1. Tl2SeBr4Cl2 in I4/mmm, (101) face: r2SCAN specific surface energy 0.07 J/m²
2. Zr4InN3 in P63/mmc: phonons alone in r2SCAN, at 300 K electron λ_mfp (300 K, r2SCAN, any SOC correction applied) 5.5 nm, resistivity due to electron-phonon scattering at 300 K 61.71 micro-ohm cm